Computed values

With PBE+U, we obtain for monoclinic Na7Cr5O12 (space group C2/m) an a-axis lattice constant of 5.310 angstrom, a lattice parameter b of 9.133 angstrom, a unit-cell parameter c of 10.92 angstrom and a β (conventional cell) of 98.90 deg.